First-principles data

Pt2Si [P31m], Nb-on-Pt substitution (Nb(Pt)) (11-fold site), 1 of 18 replaced
functional: r2SCAN meta-GGA
energy of substitution: 0.04 eV

Mn2CoSn [F-43m], Cr-on-Mn substitution (Cr(Mn)) (next to 4 Mn and 4 Sn), 1 of 16 replaced
functional: GGA-PBEsol
remark: doubtful
energy of substitution: -0.06 eV

La5SnTe4 [I4/m], Y substituting for La (next to 1 Sn and 5 Te), 1 in 15
functional: HSE06 hybrid DFT
energy of substitution: 0.52 eV

MgSc2InN [P4/mmm], O-on-N substitution (O(N)), 1 of 8 replaced
functional: r2SCAN meta-GGA
energy of substitution: -2.28 eV

FrAlGe [P4/nmm], Si-on-Ge substitution (Si(Ge)), 1 of 8 replaced
functional: r2SCAN meta-GGA
energy of substitution: 0.37 eV

Cd7Se2Te5 [R3m], Zn-on-Cd substitution (Zn(Cd)) (site 4 of 7), 1 of 21 replaced
functional: MACE-MPA-0 (machine-learned potential)
energy of substitution: 0.19 eV

LaLu2TaO7 [Cmcm], Nb substituting for Ta, 1 in 4
functional: GGA-PBEsol
energy of substitution: 0.71 eV

rock-salt ZrN, Pd-on-Zr substitution (Pd(Zr)), 1 of 16 replaced
functional: GGA-PBEsol
remark: doubtful
energy of substitution: 5.02 eV

YSc2Pd4Zn [R-3m], La substituting for Y, 1 in 4
functional: rev-vdW-DF2
remark: doubtful: it includes the strain energy of another functional's geometry
energy of substitution: 0.61 eV

MnTiVSe4 [P1], Cd substituting for Ti, 1 in 4
functional: PET-OMat-S (machine-learned potential)
energy of substitution: 2.49 eV

PbO2 [Pnma], Pt substituting for Pb, 1 in 8
functional: r2SCAN meta-GGA
energy of substitution: 1.02 eV

HfSe3 [P21/m], Nb substituting for Se (site 1 of 3), 1 in 24
functional: rev-vdW-DF2
remark: doubtful: it includes the strain energy of another functional's geometry
energy of substitution: -0.26 eV

CaC2-III [C2/m], Si-on-C substitution (Si(C)) (4-fold site), 1 of 48 replaced
functional: GGA-PBEsol
energy of substitution: 1.94 eV

BeCN2 [I-4m2], Ge-on-C substitution (Ge(C)), 1 of 9 replaced
functional: HSE06 hybrid DFT
remark: doubtful: it includes the strain energy of another functional's geometry
energy of substitution: 4.18 eV

Fe2Si [P-3m1], Sb-on-Si substitution (Sb(Si)), 1 of 12 replaced
functional: GGA-PBEsol
energy of substitution: 2.72 eV

La6Sn2NO [Fm-3m], C-on-N substitution (C(N)), 1 of 4 replaced
functional: PET-OMAD-S (machine-learned potential)
energy of substitution: 2.52 eV

Ca3Cu2 [P4/mbm], Y-on-Ca substitution (Y(Ca)) (6-fold site), 1 of 18 replaced
functional: PET-OMAD-S (machine-learned potential)
energy of substitution: -0.12 eV

Ga5Al2As4Sb3 [Cm], S-on-As substitution (S(As)) (site 4 of 4), 1 of 12 replaced
functional: r²SCAN+D3(BJ)-ATM
remark: doubtful
energy of substitution: 0.14 eV

Ti3VO8 [P2/m], Cl-on-O substitution (Cl(O)) (site 4 of 4), 1 of 32 replaced
functional: GGA-PBEsol
energy of substitution: 2.63 eV

V6AlSn [Pm-3], Cd-on-Al substitution (Cd(Al)), 1 of 4 replaced
functional: r2SCAN meta-GGA
energy of substitution: 1.61 eV

stannite-type Cu2ZnGeS4, B substituting for Zn, 1 in 4
functional: HSE06 hybrid DFT
remark: doubtful: it includes the strain energy of another functional's geometry
energy of substitution: 2.78 eV

B20 RuGe [P213], Cu substituting for Ru, 1 in 16
functional: MACE-MPA-0 (machine-learned potential)
energy of substitution: 0.57 eV

Pb3O4 [P42/mbc], Pd substituting for Pb (6-fold site), 1 in 12
functional: r2SCAN meta-GGA
remark: doubtful: two programs disagree under PBEsol
energy of substitution: 1.63 eV

YAl6 [P4/nbm], Sr-on-Y substitution (Sr(Y)), 1 of 4 replaced
functional: r2SCAN meta-GGA
energy of substitution: 1.05 eV

W [Pm-3n], substitutional Cd dopant (Cd(W)) (14-fold site), 1 of 32 replaced
functional: HSE06 hybrid DFT
energy of substitution: 3.06 eV

Ti4MoCo3 [P4/mmm], Sc substituting for Ti (next to 4 Co, 4 Mo and 6 Ti), 1 in 16
functional: GGA-PBEsol
energy of substitution: 0.65 eV

AgCu4Zn8 [C2/m], Au substituting for Zn (12-fold site), 1 in 16
functional: PET-MAD-S 1.6 (machine-learned potential)
energy of substitution: -0.02 eV

rhombohedral BaTiO3 [R3m], Rb substituting for Ba, 1 in 9
functional: GGA-PBEsol
energy of substitution: 4.84 eV

A15 V3Ge [Pm-3n], Mn substituting for Ge, 1 in 8
functional: r2SCAN meta-GGA
energy of substitution: 1.30 eV

KNaTl2Br4 [P2/m], In substituting for Tl (site 1 of 2), 1 in 8
functional: GGA-PBEsol
energy of substitution: 0.44 eV

In2Al3P3Sb2 [R3m], Ge-on-In substitution (Ge(In)) (next to 1 P and 3 Sb), 1 of 8 replaced
functional: r2SCAN meta-GGA
energy of substitution: 0.94 eV

Mn2IrCo2NiGa2 [P-4m2], Cu-on-Co substitution (Cu(Co)) (site 1 of 2), 1 of 8 replaced
functional: r2SCAN meta-GGA
energy of substitution: 0.44 eV